Calculated properties

Calculations on tetragonal Ni<sub>3</sub>CuAl<sub>4</sub> [#123] with r²SCAN yield a field gradient Vzz (Cu) of -0.42 ×10²¹ V/m², a field gradient's asymmetry (Cu) of 0.00, a quadrupole coupling size (Cu) of 2.25 MHz and a highest NQR line (Cu) of 1.12 MHz.
Calculations on hexagonal holmium(III) hydroxide with r²SCAN yield a field gradient Vzz (O) of 12.7 ×10²¹ V/m², a field gradient's asymmetry (O) of 0.05, a quadrupole coupling size (O) of 7.86 MHz, a highest NQR line (O) of 2.36 MHz, a field gradient Vzz (H) of 4.50 ×10²¹ V/m² and a field gradient's asymmetry (H) of 0.01.
With r²SCAN, we obtain for monoclinic Cs<sub>2</sub>TeF<sub>7</sub> [#15] a field gradient Vzz (Cs) of 4.07 ×10²¹ V/m², a field gradient's asymmetry (Cs) of 0.69, a quadrupole coupling size (Cs) of 0.338 MHz, a highest NQR line (Cs) of 0.069 MHz, a field gradient Vzz (Te) of 4.96 ×10²¹ V/m² and a field gradient's asymmetry (Te) of 0.57.
Calculations on MgFe2AsO4 [C2/c] with r2SCAN+U yield a field gradient Vzz (Mg) of 2.42 ×10²¹ V/m², a field gradient's asymmetry (Mg) of 0.11, a quadrupole coupling size (Mg) of 11.6 MHz, a highest NQR line (Mg) of 3.48 MHz, a field gradient Vzz (As) of -32.6 ×10²¹ V/m² and a field gradient's asymmetry (As) of 0.17.
With r²SCAN, we obtain for monoclinic Cs<sub>2</sub>IrF<sub>7</sub> [#15] a field gradient Vzz (Cs) of 6.10 ×10²¹ V/m², a field gradient's asymmetry (Cs) of 0.53, a quadrupole coupling size (Cs) of 0.506 MHz and a highest NQR line (Cs) of 0.105 MHz.
With r²SCAN, we obtain for tetragonal PdCuZn<sub>2</sub> [#123] a field gradient Vzz (Pd) of 2.75 ×10²¹ V/m², a field gradient's asymmetry (Pd) of 0.00, a quadrupole coupling size (Pd) of 43.8 MHz, a highest NQR line (Pd) of 13.1 MHz, a field gradient Vzz (Cu) of 3.10 ×10²¹ V/m² and a field gradient's asymmetry (Cu) of 0.00.
Calculations on SnV4S8 [F-43m] with r²SCAN yield a field gradient Vzz (Sn) of 0.073 ×10²¹ V/m², a field gradient's asymmetry (Sn) of 0.00, a field gradient Vzz (V) of -1.78 ×10²¹ V/m², a field gradient's asymmetry (V) of 0.81, a quadrupole coupling size (V) of 2.24 MHz and a highest NQR line (V) of 0.447 MHz.
Calculations on ErNiIn [P-62m] with r²SCAN yield a field gradient Vzz (In) of -4.22 ×10²¹ V/m², a field gradient's asymmetry (In) of 0.60, a quadrupole coupling size (In) of 78.7 MHz and a highest NQR line (In) of 12.7 MHz.
Calculations on monoclinic Ba<sub>2</sub>Pd<sub>3</sub>Ga<sub>2</sub> [#12] with r²SCAN yield a field gradient Vzz (Ba) of -17.4 ×10²¹ V/m², a field gradient's asymmetry (Ba) of 0.41, a quadrupole coupling size (Ba) of 99.5 MHz, a highest NQR line (Ba) of 51.1 MHz, a field gradient Vzz (Ga) of 6.73 ×10²¹ V/m² and a field gradient's asymmetry (Ga) of 0.27.
With r2SCAN+rVV10, we obtain for monoclinic C<sub>6</sub>H<sub>8</sub>CdCl<sub>2</sub>N<sub>2</sub> [#11] a field gradient Vzz (N) of -6.59 ×10²¹ V/m², a field gradient's asymmetry (N) of 0.36, a quadrupole coupling size (N) of 3.26 MHz, a highest NQR line (N) of 2.74 MHz, a field gradient Vzz (Cd) of -4.99 ×10²¹ V/m² and a field gradient's asymmetry (Cd) of 0.93.
With r²SCAN, we obtain for rhombohedral AgAu<sub>6</sub> [#148] a field gradient Vzz (Ag) of 2.52 ×10²¹ V/m² and a field gradient's asymmetry (Ag) of 0.00.
Calculations on K4CaSi3O9 [Ama2] with r²SCAN yield a field gradient Vzz (Ca) of -1.69 ×10²¹ V/m², a field gradient's asymmetry (Ca) of 0.68, a quadrupole coupling size (Ca) of 1.67 MHz and a highest NQR line (Ca) of 0.340 MHz.